First-principles data

formula  system  theory  remark  result
InP(110) (clean surface)  surface P atom (bonded to 3 In, and to Si of the adsorbate; 0.4 Å below the adsorbate-free surface's top heavy atom) beside reacted SiHCl3 (split into Cl2HSi (on P) and Cl (on In)), surface coverage 0.68 nm⁻²  r2SCAN on r2SCAN+rVV10 geometries  other products may be lower  ground-state Bader charge of P -1.20 e; final-state Bader charge of P, including the core-hole charge -1.13 e
β-Si3N4(0001) with 6.0 NH2 and 6.0 NH per nm²  etch step (*N)GeF3 + HF(g) → *NH + GeF4(g) (HF breaking the last Ge-N back bond; once the site has reacted with 2 HF; Ge in place of the reacting Si atom; the site also has a dative bond to *NH; the site also has a dative bond to *NH2), 1.50 nm² cell  HSE06-D3(BJ)//r2SCAN+rVV10  not checked against measurements; other bonds change too; the by-product is still bonded; the reference surface relaxed to a lower form  E(adsorbed products) − E(separated reactants) -0.78 eV; E_des of the gaseous product 1.41 eV
H-occupied O vacancy in amorphous In-Al oxide with In:Al = 2:1  EF = CBM, chemical-potential references ½O2, ½H2  r²SCAN  a learned potential made the glass; not checked against measurements; some of its traps are shallow in r2SCAN, and may ionise in a larger cell; at some sites another trap is over 1 eV lower  standard deviation of the formation energy over sites, charge state -1 0.80 eV
amorphous In-Ga-Zn oxide (In:Ga:Zn = 5:1:6)  Zn atom (bonded to 4 O; 2.88 Å from the defect) at interstitial H (charge +1; as a hydroxyl; nearest metals Ga at 2.4 Å, In at 2.6 Å, Zn at 2.9 Å, In at 3.1 Å and In at 3.2 Å)  LAK on r2SCAN geometries  such values missed their lab check; a learned potential made the glass  ⁶⁷Zn quadrupole coupling C_Q (eQV_zz/h) -13.9 MHz